Al7As2Sb5 (space group Cm), neutral Al vacancy defect (site 7 of 7), 42-atom supercell, referenced to the pure elements by DFT (PBEsol) -> defect formation enthalpy ΔH_f 2.31 eV
ZrAgAl (space group P31m), neutral Ag self-interstitial, 27-atom supercell, referenced to the pure elements by MS-B86bl (remark: doubtful: it includes the strain energy of another functional's geometry) -> defect formation enthalpy ΔH_f 2.23 eV
HfIrRh2 (space group P4/mmm), neutral Rh-on-Hf antisite, 32-atom cell, from the pure elements by HSE06 hybrid DFT (remark: doubtful: it includes the strain energy of another functional's geometry) -> defect formation enthalpy ΔH_f 4.19 eV
Cs2WClBr5 (space group I4mm), neutral W-on-Br antisite (site 1 of 2), 36-atom cell, from the pure elements by optPBE-vdW (remark: doubtful: it includes the strain energy of another functional's geometry) -> defect formation enthalpy ΔH_f 6.77 eV